DFT results

compound  symmetry  system  functional  remark  highest stable charge [e]  lowest stable charge [e]
zirconium silicate  I4_1/amd  Sb_Zr  DD-RSH-CAM  this method missed its lab check  1  -1